Simulation summary

Q: What does rVV10 give for Mg2CdC3N6 [C2/m] (remark: doubtful: it includes the strain energy of another functional's geometry)?
A: The excess enthalpy over a mechanical mixture of R-3m MgCN2 and R-3m CdCN2 is 5.083 meV per atom.